DFT results

PBEsol on rescaled r²SCAN geometries (VASP) gives In on Ga's site at the intrinsic stacking fault on (111) in GaP [F-43m] (charge 0, relative to its site in the bulk) (remark: not checked against measurements) a relative energy of the site with local hexagonal stacking 0.4 Å from the fault midplane on the cation-face side of -0.034 eV and a relative energy of the site in a hexagonally stacked layer 2.8 Å from the fault centre towards the anion-terminated face of -0.022 eV.